First-principles data

ordered NiSe$_{0.5}$S$_{0.5}$ (R3m), 1 + 1 superlattice | PBEsol | density of states within about 0.4 eV of the Fermi energy: 0.541 states/eV per atom
Ba3 Bi1 Sb1 Sr1 (Imm2), 1 + 1 superlattice | r²SCAN | density of states within about 0.4 eV of the Fermi energy: 0.445 states/eV per atom
IrPt (P-3m1), 2 + 2 superlattice | PBEsol | density of states within about 0.4 eV of the Fermi energy: 1.360 states/eV per atom
MoGeSi (Cmcm) | PBEsol | density of states within about 0.4 eV of the Fermi energy: 0.163 states/eV per atom
Au1 Pt1 (P4/mmm), 1 + 1 superlattice | WC (remark: doubtful) | density of states within about 0.4 eV of the Fermi energy: 0.810 states/eV per atom
As1 Cr1 Nb1 P1 W2 (P4mm), 1 + 1 superlattice | PBE | density of states within about 0.4 eV of the Fermi energy: 0.577 states/eV per atom
ordered Zr$_{0.5}$Ti$_{0.5}$ (P$\bar{6}$m2), 3 + 3 superlattice | revPBE | density of states within about 0.4 eV of the Fermi energy: 1.270 states/eV per atom
Ag1 Pd1 (Pmmn), 2 + 2 superlattice | PBE (remark: doubtful) | density of states within about 0.4 eV of the Fermi energy: 0.595 states/eV per atom
Al4 Cu1 Nb1 Ru1 Ti1 (Pmm2), 1 + 1 superlattice | revPBE | density of states within about 0.4 eV of the Fermi energy: 0.627 states/eV per atom
Nb1 S1 Se1 (P$\bar{6}$m2) | optB88-vdW (remark: doubtful) | density of states within about 0.4 eV of the Fermi energy: 0.700 states/eV per atom
P2 S1 Se1 Th2 (P2$_1$/m), 2 + 2 superlattice | PBEsol (remark: doubtful: the cells may differ in a second way, such as a distortion that only some of them made, so their differences needn't come from the stated change) | density of states within about 0.4 eV of the Fermi energy: 0.297 states/eV per atom
Pd2SiGe (Pmc21), 3 + 3 superlattice | LAK | density of states within about 0.4 eV of the Fermi energy: 0.236 states/eV per atom
1T-TiSe$_2$ | revPBE | density of states within about 0.4 eV of the Fermi energy: 0.322 states/eV per atom
Mo1 Ta1 W1 (Fmm2) | LDA | density of states within about 0.4 eV of the Fermi energy: 0.497 states/eV per atom
B1 Ni1 (Pnma) | WC | density of states within about 0.4 eV of the Fermi energy: 0.408 states/eV per atom
Co1 Cu2 Ni4 Pt1 (P3m1), 1 + 1 superlattice | rSCAN | density of states within about 0.4 eV of the Fermi energy: 0.996 states/eV per atom | degree of spin polarisation around E$_F$: -68.57 % | largest on-site spin moment: 2.033 Bohr magnetons